First-principles data

At the r²SCAN+rVV10 level, a cubic BaF2(111)/orthorhombic Rb2S3(110) stack shows a work of separation of 0.236 J/m², a shortest distance across of 2.69 Å and an interface dipole of 0.205 eV.